Calculated properties

Formula & Symmetry & Method & Result \\
\hline
calcium iridate & Cmcm, No. 63 & GGA-PBE & formation energy -1.7 eV atom⁻¹ \\
ZrTaN$_{2}$ & P6$_{3}$/mmc, No. 194 & r²SCAN & D$_{calc}$ 11.09 g/cm³; formation energy with respect to competing phases 137 meV/atom; cohesive energy per atom 7.32 eV atom⁻¹; DOS(E$_{F}$) 0.44 per eV per atom \\